We ran r²SCAN with HSE06's shift on amorphous As31Ge24Se37Te8 (remark: a learned potential made the glass; this method failed a lab check: Tauc gap, between like materials) and found that its calculated optical band gap (Tauc) is 0.985 eV.
When amorphous Hf17.1La15.1Al7.5O44.6N15.7 is calculated with r²SCAN with HSE06's shift (remark: a learned potential made the glass), the calculated optical band gap (Tauc) is 3.812 eV and the index of refraction (n) for 633 nm light is 2.171.
We ran r²SCAN with HSE06's shift on Al2O3–B2O3–SiO2–GeO2 glass (25.9 mol% Al2O3, 18 mol% B2O3, 31.7 mol% SiO2, 24.5 mol% GeO2) (remark: a learned potential made the glass) and found that its calculated optical band gap (Tauc) is 5.312 eV and its index of refraction (n) for 633 nm light is 1.554.
We ran r²SCAN with HSE06's shift on amorphous Si76Mg24 oxide (remark: a learned potential made the glass) and found that its calculated optical band gap (Tauc) is 6.507 eV and its index of refraction (n) for 633 nm light is 1.508.
When In2O3–Ga2O3–WO3 glass (73.8 mol% In2O3, 13.1 mol% Ga2O3, 13.1 mol% WO3) is calculated with r²SCAN with HSE06's shift (remark: a learned potential made the glass), the calculated optical band gap (Tauc) is 2.683 eV and the index of refraction (n) for 633 nm light is 2.106.
When Ge21Si18As27Se34 glass (at.%) is calculated with r²SCAN with HSE06's shift (remark: a learned potential made the glass; this method failed a lab check: Tauc gap, between like materials), the calculated optical band gap (Tauc) is 0.931 eV.
When amorphous Al57Si33B10 oxide is calculated with r²SCAN with HSE06's shift (remark: a learned potential made the glass), the calculated optical band gap (Tauc) is 6.217 eV and the index of refraction (n) for 633 nm light is 1.575.
When Ge43Sb25Se32 glass (at.%) is calculated with r²SCAN with HSE06's shift (remark: a learned potential made the glass; this method failed a lab check: Tauc gap, between like materials), the calculated optical band gap (Tauc) is 0.530 eV.
We ran r²SCAN with HSE06's shift on Ta2O5–ZrO2–SiO2 glass (49.3 mol% Ta2O5, 32.8 mol% ZrO2, 17.9 mol% SiO2) (remark: a learned potential made the glass) and found that its calculated optical band gap (Tauc) is 4.871 eV and its index of refraction (n) for 633 nm light is 2.033.
We ran r²SCAN with HSE06's shift on Si0.69Y0.26Al0.05O0.92N0.62 glass (remark: a learned potential made the glass) and found that its calculated optical band gap (Tauc) is 4.767 eV and its index of refraction (n) for 633 nm light is 1.865.
We ran r²SCAN with HSE06's shift on Sb53Te27Se20 glass (at.%) (remark: a learned potential made the glass; this method failed a lab check: Tauc gap, between like materials) and found that its calculated optical band gap (Tauc) is 0.492 eV.
When SiO2–Al2O3–GeO2 glass (55.1 mol% SiO2, 19.8 mol% Al2O3, 25.1 mol% GeO2) is calculated with r²SCAN with HSE06's shift (remark: a learned potential made the glass), the calculated optical band gap (Tauc) is 5.612 eV and the index of refraction (n) for 633 nm light is 1.555.
We ran r²SCAN with HSE06's shift on Ta2O5–HfO2–Nb2O5 glass (46.3 mol% Ta2O5, 37.4 mol% HfO2, 16.3 mol% Nb2O5) (remark: a learned potential made the glass) and found that its calculated optical band gap (Tauc) is 4.303 eV and its index of refraction (n) for 633 nm light is 2.149.
We ran r²SCAN with HSE06's shift on Ta2O5–ZrO2–SiO2 glass (42.9 mol% Ta2O5, 45.7 mol% ZrO2, 11.4 mol% SiO2) (remark: a learned potential made the glass) and found that its calculated optical band gap (Tauc) is 4.854 eV and its index of refraction (n) for 633 nm light is 2.064.
When Hf0.59Si0.41O1.15N0.57 glass is calculated with r²SCAN with HSE06's shift (remark: a learned potential made the glass), the calculated optical band gap (Tauc) is 3.955 eV and the index of refraction (n) for 633 nm light is 2.063.
When amorphous Hf44Y31Al25 oxide is calculated with r²SCAN with HSE06's shift (remark: a learned potential made the glass), the calculated optical band gap (Tauc) is 5.634 eV and the index of refraction (n) for 633 nm light is 1.966.